* In$_{2}$Zn$_{2}$CdO$_{6}$ (R3m, rhombohedral), pressure: 10 GPa: Hartree-Fock (remark: without LO-TO splitting) highest phonon wavenumber at q = 0 (without LO–TO splitting) 757 cm-1